DFT results

With r2SCAN, we obtain for rock-salt MgSe (Fm-3m) (-3% uniaxial strain along [111]) an energy relative to the unstrained structure of 6.805 meV/atom and an axial stress under uniaxial loading (tensile positive) of -3.522 GPa.
With AM05, we obtain for Ba$_2$Zn$_2$GePb (Amm2) a density of electronic states g(E) within roughly 0.4 eV on either side of the Fermi level of 0.403 states/eV per atom.